Ag3VTe4 (P-43m); r²SCAN+rVV10; energy of formation: -0.14 eV/atom
Bi3Se4 (R-3m); r²SCAN, from the optical spectrum; plasma energy of the free electrons: 3.33 eV
Hg2PoSe (Cmmm, #65), (110) surface; r²SCAN+rVV10; work function: 4.90 eV
Ti2TlC (R-3m); r²SCAN; shear modulus: 90 GPa; Young's modulus: 221 GPa
Ba2Sr3Ge2N6 (C2/c, #15), (110) surface; r²SCAN; surface energy: 0.76 J/m2
Ga2GeTe2 (R3m, #160), temperature: 600, bands: hse06, carriers: electrons, doping: 19; AMSET without the carriers' screening of phonons (r²SCAN's bands fitted to HSE06's, with spin-orbit coupling); Seebeck coefficient with 10¹⁹ electrons per cm³ at 600 K by AMSET: -309 μV/K; peak power factor with electrons at 600 K by AMSET: 29.4 μW/(cm K²); peak power factor with electrons at 600 K by AMSET along the best axis: 35.3 μW/(cm K²); ratio of the best axis's peak power factor with electrons at 600 K by AMSET to the worst axis's at that doping: 3.2; peak figure of merit with electrons at 600 K for an assumed lattice: 1.09
ZnGaSnAs3 (Cm, #8); r²SCAN+rVV10; density: 5.49 g/cm³; energy above competing phases: 11 meV/atom; cohesive energy: 3.18 eV/atom
LiAlSb4O8 (P-4b2); r²SCAN; bulk modulus: 59 GPa
Tl4HfTiO6 (Amm2, #38); HSE06; volume: 21.7 Å³/atom
rock-salt ZnO (Fm-3m); r²SCAN; lattice thermal conductivity along a at 300 K by the Boltzmann equation in r2SCAN: 10.27 W/(m K); lattice thermal conductivity along b at 300 K by the Boltzmann equation in r2SCAN: 10.27 W/(m K); lattice thermal conductivity along c at 300 K by the Boltzmann equation in r2SCAN: 10.27 W/(m K); free path beyond which half of the heat is carried at 300 K by the Boltzmann equation in r2SCAN: 30.4 nm; mean lattice thermal conductivity with one isotope of each element at 300 K by the Boltzmann equation in r2SCAN: 10.41 W/(m K); share of the heat-carrying phonons' scattering that is by four-phonon collisions at 300 K by the Boltzmann equation in r2SCAN: 19.0 %; vs experimental value: ZnO (P63mc): thermal conductivity = 54 W/(m K) (single crystal, along c, 300 K); ZnO (wurtzite, P63mc): thermal conductivity = 60 W/(m K) (in the basal plane)
RbTlAl2O4 (Pbca, #61), temperature: 300; Boltzmann equation in PET-MAD, on a structure that the potential relaxed and DFT didn't; share of the lattice thermal conductivity that is tunnelling between modes at 300 K by the Boltzmann equation in a learned potential: 52.09 %; share of the heat-carrying phonons' scattering that is by four-phonon collisions at 300 K by the Boltzmann equation in a learned potential: 10.8 %; free path beyond which half of the heat is carried at 300 K by the Boltzmann equation in a learned potential: 1.5 nm; lattice thermal conductivity along a at 300 K by the Boltzmann equation in a learned potential: 1.52 W/(m K); lattice thermal conductivity along b at 300 K by the Boltzmann equation in a learned potential: 1.87 W/(m K); lattice thermal conductivity along c at 300 K by the Boltzmann equation in a learned potential: 1.72 W/(m K)
LuHf7NiRh4Ir3Bi8 (R3m, #160), (11-20) surface, ISPIN = 1; r²SCAN+rVV10; work function: 4.04 eV
AlVO4 (P-1, #2); DD-RSH-CAM; calculated band gap: 6.61 eV
TlCu3In6SiTe13 (P1, #1), temperature: 300; r²SCAN; lattice thermal conductivity in its best direction at 300 K by the Boltzmann equation in r2SCAN: 0.29 W/(m K); mean lattice thermal conductivity with one isotope of each element at 300 K by the Boltzmann equation in r2SCAN: 0.27 W/(m K); share of the heat-carrying phonons' scattering that is by four-phonon collisions at 300 K by the Boltzmann equation in r2SCAN: 23.3 %; free path beyond which half of the heat is carried at 300 K by the Boltzmann equation in r2SCAN: 7.9 nm; lattice thermal conductivity along a at 300 K by the Boltzmann equation in r2SCAN: 0.29 W/(m K); lattice thermal conductivity along b at 300 K by the Boltzmann equation in r2SCAN: 0.29 W/(m K)
Co4Sn6Te3S3 (R3, #146); HSE06; calculated least direct gap: 1.15 eV
Na2ZnSn4Ge (Cc), (11-1) surface; r²SCAN (remark: may be polar); surface energy: 0.60 J/m2
Ca2Sn3O8 (R-3m, #166); r²SCAN; electronic permittivity by r2SCAN: 3.43
Zn2GaPN4 (I-4, #82); r²SCANh; calculated least direct gap: 4.24 eV; calculated band gap with spin-orbit coupling: 3.71 eV; density: 5.66 g/cm³; energy above competing phases: 14 meV/atom
Ni2HgIn (Fm-3m); PBEsol; volume: 14.8 Å³/atom
InGa3Hf6N6Cl6 (P-3, #147); r²SCAN+rVV10; net moment: 0.00 μB/atom
CoFe3Rh8O16 (Cm, #8); r²SCAN+U; density: 6.90 g/cm³; energy above competing phases: 34 meV/atom
BeRh2O4 (Fd-3m, #227); r²SCAN; bulk modulus: 220 GPa
Rb6Ag3O2 (P-3m1, #164); rev-vdW-DF2; energy of formation: -0.53 eV/atom
ScMgRhSn (F-43m); PBEsol; density: 6.93 g/cm³; energy above competing phases: 74 meV/atom
cubic TaC; r²SCAN; spin polarisation of the current, negative for the minority spin: 0.00 %; lowest plasma frequency of any direction: 8.48 eV; highest plasma frequency of any direction: 8.48 eV; resistivity times mean free path: 7.0 10⁻¹⁶ Ω m²; resistivity times mean free path, along the best axis: 7.0 10⁻¹⁶ Ω m²; resistivity times mean free path, along the worst axis: 7.0 10⁻¹⁶ Ω m²
MgTi4O3 (R-3m, #166); r²SCAN; shear modulus: 126 GPa; Young's modulus: 309 GPa
rutile-type FeO2; r²SCAN; net moment: 0.00 μB/atom
ScRh2Ga9 (I4/m), (001) surface; r²SCAN; surface energy: 0.88 J/m2
AgInSnSe4 (I-4, #82); r²SCAN+rVV10; energy of formation: -0.47 eV/atom
La4Ir6O19 (I23); HSE06; calculated least direct gap: 0.74 eV
MgNbB4 (P6/mmm); PBEsol; bulk modulus: 202 GPa
FeGaRh2O6 (R3, #146); r²SCAN+U with independent particles and r²SCAN+U's gap; electronic permittivity by independent particles: 8.27; absorption coefficient at 589 nm: 13.70 per μm; limiting solar efficiency of a film 50 nm thick: 20.8 %